First-principles data

Within DFT-LDA, In_Pb in PbNbO3 (Pm-3m) (dopant: In, 25%) is found to have an electronic density of states near the Fermi level (within about 0.4 eV) of 0.298 states/eV per atom.
Within vdW-DF, neutral Pd_Cu in Zr2Pd2Cu2GaAl (P-4m2) (periodic cell with 32 atoms) is found to have an electronic density of states near the Fermi level (within about 0.4 eV) of 0.443 states/eV per atom.
Within DFT (PBEsol), Zr_V (next to 8 Ni and 4 V) in V3Ni5 (Pbam) (1 out of 12) is found to have an electronic density of states near the Fermi level (within about 0.4 eV) of 1.073 states/eV per atom.
Within DFT (PBEsol), Ni substituting for Zn (site 2 of 3) in Ba2Zn4AlSn3 (C222) (1 in 12) is found to have an electronic density of states near the Fermi level (within about 0.4 eV) of 0.356 states/eV per atom.